Simulation summary

- Y<sub>3</sub>RhGe<sub>3</sub> (C2/m): r2SCAN electrons per atom (filled shells, Y 4d) 2.1, band centre from the Fermi level (filled shells, Y 4d) -2.19 eV, electrons per atom (filled shells, Rh 4d) 8.4, band centre from the Fermi level (filled shells, Rh 4d) -2.69 eV, electrons per atom (filled shells, Ge 4s) 1.3, band centre from the Fermi level (filled shells, Ge 4s) -8.80 eV
- HgAs<sub>2</sub>Cl<sub>6</sub> (C2/c): r2SCAN+rVV10 electrons per atom (filled shells, Cl 3p) 5.3, band centre from the Fermi level (filled shells, Cl 3p) -4.93 eV
- Zr2Co2Ir2ZnAl (P-4m2): r2SCAN electrons per atom (filled shells, Zn 3d) 10, band centre from the Fermi level (filled shells, Zn 3d) -6.92 eV, electrons per atom (filled shells, Al 3p) 2.4, band centre from the Fermi level (filled shells, Al 3p) -3.46 eV
- Fe<sub>3</sub>Pt<sub>4</sub>Ga (Pmmm): r2SCAN electrons per atom (filled shells, Ga 4p) 2.4, band centre from the Fermi level (filled shells, Ga 4p) -4.74 eV
- YGe<sub>3</sub> (Cmcm): r2SCAN electrons per atom (filled shells, Y 4d) 2.2, band centre from the Fermi level (filled shells, Y 4d) -2.65 eV, electrons per atom (filled shells, Ge 4s) 1.4, band centre from the Fermi level (filled shells, Ge 4s) -8.34 eV, electrons per atom (filled shells, Ge 4p) 2.7, band centre from the Fermi level (filled shells, Ge 4p) -3.03 eV
- Nb3Ru3Ge2Si (P31m): r2SCAN electrons per atom (filled shells, Nb 4d) 4.2, band centre from the Fermi level (filled shells, Nb 4d) -2.85 eV, electrons per atom (filled shells, Ru 4d) 7.4, band centre from the Fermi level (filled shells, Ru 4d) -2.95 eV, electrons per atom (filled shells, Ge 4s) 1.2, band centre from the Fermi level (filled shells, Ge 4s) -9.97 eV
- KPaS<sub>2</sub> (R-3m): r2SCAN+rVV10 electrons per atom (filled shells, K 3p) 6.0, band centre from the Fermi level (filled shells, K 3p) -15.29 eV, electrons per atom (filled shells, Pa 6d) 2.5, electrons per atom (filled shells, Pa 5f) 1.8, band centre from the Fermi level (filled shells, Pa 5f) -1.13 eV, electrons per atom (filled shells, S 3p) 4.6
- Ti3MoB4 (Pm): r2SCAN electrons per atom (filled shells, Ti 3d) 2.8, band centre from the Fermi level (filled shells, Ti 3d) -1.96 eV, electrons per atom (filled shells, Mo 4d) 5.1, band centre from the Fermi level (filled shells, Mo 4d) -2.76 eV, electrons per atom (filled shells, B 2p) 2.6, band centre from the Fermi level (filled shells, B 2p) -3.75 eV
- NiAuS<sub>2</sub> (P6<sub>3</sub>/mmc): r2SCAN electrons per atom (filled shells, Ni 3d) 8.5, band centre from the Fermi level (filled shells, Ni 3d) -2.82 eV, electrons per atom (filled shells, Au 5d) 9.5, band centre from the Fermi level (filled shells, Au 5d) -3.57 eV, electrons per atom (filled shells, S 3p) 4.6, band centre from the Fermi level (filled shells, S 3p) -4.11 eV
- C<sub>14</sub>H<sub>17</sub>ClN<sub>2</sub>O<sub>3</sub> (P-1): r2SCAN+rVV10 electrons per atom (filled shells, N 2p) 3.1, band centre from the valence band top (filled shells, N 2p) -5.59 eV, electrons per atom (filled shells, Cl 3p) 5.1, band centre from the valence band top (filled shells, Cl 3p) -3.00 eV
- LaRhHg (Cmcm): r2SCAN electrons per atom (filled shells, La 5d) 2.2, band centre from the Fermi level (filled shells, La 5d) -2.41 eV, electrons per atom (filled shells, La 4f) 0.2, band centre from the Fermi level (filled shells, La 4f) -1.78 eV, electrons per atom (filled shells, Rh 4d) 8.4, band centre from the Fermi level (filled shells, Rh 4d) -2.24 eV
- MgGeO3 (P21/m): r2SCAN+rVV10 electrons per atom (filled shells, Ge 4s) 0.5, band centre from the valence band top (filled shells, Ge 4s) -6.88 eV, electrons per atom (filled shells, Ge 4p) 1.0, band centre from the valence band top (filled shells, Ge 4p) -3.77 eV, electrons per atom (filled shells, O 2p) 5.2, band centre from the valence band top (filled shells, O 2p) -2.04 eV